MnP-type IrSi (Pnma, No. 62), (001) surface plane, 9.4 Å thick layer by PBEsol -> density of states within about 0.2 eV of the Fermi level 0.517 states/eV per atom
Zr4HfCN4 (R3m, No. 160), substitutional phosphorus impurity at the nitrogen site (P_N) (site 4 of 4), with 25% phosphorus by r2SCAN -> density of states within about 0.4 eV of the Fermi level 0.306 states/eV per atom